The point defect Va_Al in theta-Al2O3 (charge -1, spin 1, on the Al site with 4 O at a mean 1.77 Å, about C2h symmetry, nucleus: Al with 6 O at 1.85 to 2.02 Å, 1.89 Å from the atom with the most spin, mean of 4 alike) was studied in DD-PBE0 on HSE06 geometries, where its quadrupole coupling constant CQ(²⁷Al) equals 3.45 MHz and its spin-up minus spin-down electron count in the atom's Voronoi cell equals -0.005 electrons.
Within r²SCAN on HSE06 geometries, C on Al's site in wurtzite AlN (space group P63mc) (charge +2, spin 1/2, about Cs symmetry, nucleus: Al with 4 N at 1.85 to 2.04 Å, 5.15 Å from the atom with the most spin, mean of 2 alike) is found to have a quadrupole coupling constant CQ(²⁷Al) of 12.0 MHz and a spin-up minus spin-down electron count in the atom's Voronoi cell of 0.000 electrons.